First-principles data

Calculations on the reaction RuO4 → RuO4* (in which the surface's Si-N bond parts) at a full inhibitor layer of acetylacetone (enol) (bound by Hacac + NH2* → C5H7O2* + NH3; 3.4 per nm²), less one molecule per cell, on amorphous Si₃N₄ surface with 4.3 NH₂ nm⁻² and 4.3 NH nm⁻² (1.16 nm² supercell, gas pressure 10 Pa) with transition-state theory on r2SCAN+rVV10 (remark: not checked against measurements; from a constrained structure, not a true saddle; its edge-sharing tetrahedra may be unusually reactive; one patch of a glass that a learned potential made; other bonds change too; the slab has a lower form; with estimated vibrations) yield a log₁₀ of the Arrhenius prefactor for the surface reaction starting from the adsorbed state, in s⁻¹, at 250 °C of 12.3 and a common logarithm of the forward reaction rate coefficient (per second, from the adsorbed state) at 250 °C of -28.7.
Calculations on the reaction O-[C4H12NSi]* + Ta(NMe2)5 → O-Ta(NMe2)4* + [C4H12NSi]NMe2 (Ta(NMe2)5 = pentakis(dimethylamido)tantalum) at a full inhibitor layer of bis(dimethylamino)dimethylsilane (bound by SiMe2(NMe2)2 + H* → SiC4H12N* + C2H7N; 2.1 per nm²) on a-SiO₂ with an OH site density of 4.1 sites/nm² (1.45 nm² supercell, gas pressure 10 Pa) with transition-state theory on r2SCAN+rVV10 (remark: not checked against measurements; a higher saddle may lie on the way; an unconfirmed saddle; one patch of a glass that a learned potential made; the slab has a lower form; with estimated vibrations) yield a log₁₀ of the Arrhenius prefactor for the surface reaction starting from the adsorbed state, in s⁻¹, at 250 °C of 9.9 and a common logarithm of the forward reaction rate coefficient (per second, from the adsorbed state) at 250 °C of -23.0.